crystal & case & method & result \\
\hline
gaseous Si(NMe2)2(OMe)⁺ & singlet, cation of: bis(dimethylamido)(methoxo)silicon & ωB97X-D3(BJ) & distance between the central Si atom and a coordinating N atom 1.649 Å; internuclear separation R(Si–O) 1.578 Å; bond angle ∠(N–Si–N) 123 deg; minimum bond angle θ(N–Si–O) 116 deg; largest nitrogen–silicon–oxygen bond angle 121 deg \\
fourth transition state in the aqueous cleavage of the Si-N bond of Si(OH)2F-NHSiH3 (a cluster model of silicon nitride) by OH⁻ & 3 further explicit waters, etchant at 1 mol/L, associative path; at this point: Si-N breaks & B3LYP-D4/C-PCM & length of the Si–N bond to the leaving group 2.333 Å; magnitude of the imaginary wavenumber 168 cm-1 \\
third transition state of HF attack on the silicon nitride model cluster Si(NH$_2$)F$_2$-NH$_2$ in aqueous solution (Si–N cleavage pathway) & 3 further explicit waters, etchant at 1 mol/L, associative path; at this point: 2 H transfers & B3LYP-D4/C-PCM & length of the Si–N bond to the leaving group 1.777 Å; magnitude of the imaginary wavenumber 734 cm-1 \\
third transition state in the aqueous cleavage of the Si-N bond of SiF3-NHSiH3 (a cluster model of silicon nitride) by NH2OH (by its O) & 3 further explicit waters, etchant at 1 mol/L, associative path; at this point: Si-O forms & B3LYP-D4/C-PCM & length of the Si–N bond to the leaving group 1.748 Å; magnitude of the imaginary wavenumber 92 cm-1; length of the partially formed Si-O bond 2.437 Å; bond angle between the attacking and departing groups 83 deg \\
the first intermediate in the aqueous cleavage of the Si-N bond of Si(NH2)3-NHSiF3 (a cluster model of silicon nitride) by HF2⁻ & 3 further explicit waters, etchant at 1 mol/L, associative path; at this point: adduct & B3LYP-D4/C-PCM & length of the Si–N bond to the leaving group 1.768 Å; length of the new Si-F bond 1.742 Å; ∠(new bond, bond to LG) 88 deg \\
the first intermediate in the aqueous cleavage of the Si-N bond of SiF3-N(SiH3)2 (a cluster model of silicon nitride) by water (helped by H3PO4) & 3 further explicit waters, etchant at 1 mol/L, associative path; at this point: adduct & B3LYP-D4/C-PCM & length of the Si–N bond to the leaving group 1.733 Å; length of the new Si-O bond 1.737 Å; ∠(new bond, bond to LG) 123 deg \\
first intermediate in the aqueous cleavage of the Si-N bond of Si(NH2)3-NHSiH3 (a cluster model of silicon nitride) by F⁻ with NH4⁺ & 3 further explicit waters, etchant at 1 mol/L, its parts already together, associative path; at this point: adduct & B3LYP-D4/C-PCM & length of the Si–N bond to the leaving group 1.755 Å; length of the new Si-F bond 1.848 Å; ∠(new bond, bond to LG) 86 deg \\
eighth transition state in the aqueous cleavage of the Si-N bond of Si(NH2)3-N(CH3)SiH3 (a cluster model of SiCN) by water (helped by H3PO4) & 3 further explicit waters, etchant at 1 mol/L, associative path; at this point: H transfer & B3LYP-D4/C-PCM & length of the Si–N bond to the leaving group 1.822 Å; magnitude of the imaginary wavenumber 1028 cm-1 \\
the first transition state in the aqueous cleavage of the Si-N bond of Si(NHSiH3)3-NH2 (a cluster model of silicon nitride) by HF2⁻ with NH4⁺ & 3 further explicit waters, etchant at 1 mol/L, its parts already together, associative path; at this point: Si-F forms & B3LYP-D4/C-PCM & length of the Si–N bond to the leaving group 1.845 Å; magnitude of the imaginary wavenumber 100 cm-1; length of the partially formed Si-F bond 2.341 Å; bond angle between the attacking and departing groups 78 deg \\
the second transition state in the aqueous cleavage of the Si-N bond of Si(NH2)3-N(SiH3)2 (a cluster model of silicon nitride) by HF with H3O⁺ & 3 further explicit waters, etchant at 1 mol/L, its parts already together, associative path; at this point: 2 H transfers & B3LYP-D4/C-PCM & length of the Si–N bond to the leaving group 1.738 Å; magnitude of the imaginary wavenumber 639 cm-1 \\
transition state of the gas-phase reaction Si(CH3)3(N(CH3)2) + Si(OH)(OSiH3)3 → Si(OH)(CH3)3 + Si(OSiH3)3(N(CH3)2) & singlet path; second reactant: a molecular model of a lone silanol; surface modeled: silica & ωB97X-D3(BJ) & r_Si–N (forming bond) 1.85 Å; forming-bond Si-N Mayer BO 0.80 \\
third intermediate in the aqueous cleavage of the Si-N bond of Si(CH3)(NH2)2-NHSiH3 (a cluster model of SiCN) by HF2⁻ & 3 further explicit waters, etchant at 1 mol/L, associative path; at this point: adduct & B3LYP-D4/C-PCM & length of the Si–N bond to the leaving group 2.176 Å; length of the new Si-F bond 1.720 Å; ∠(new bond, bond to LG) 177 deg \\